DFT results

Pd6AlSe2 (space group I4mm) by phonons alone in r²SCAN, at 300 K => mean free path of electrons at 300 K in r2SCAN 3.2 nm
Hg2GeSiAs4 (space group I-4), (211) surface by GGA-PBEsol => surface energy 0.53 J/m²